Computed values

According to r2SCAN, CaPd$_4$Zn$_8$ (I4/mmm, #139) has a shear modulus G of 36.0 GPa, an E-modulus of 97.2 GPa, a Poisson's coefficient ν of 0.35, a density ρ of 7.99 g/cc, a bulk modulus of elasticity of 109 GPa and a universal anisotropy of 1.5. At the r2SCAN level, Fe$_2$MoNZn (P4/mmm, #123) shows an ω$_p$ of 3.51 eV, a √⟨v_F²⟩ of 3.35 ×10⁵ m/s, a resistivity–mean free path product (ρλ) of 14.3 ×10⁻¹⁶ Ω m², a smallest principal plasma frequency of 2.86 eV, a largest principal value of ω$_p$ of 4.55 eV and a ρλ product along the best axis of 9.06 ×10⁻¹⁶ Ω m².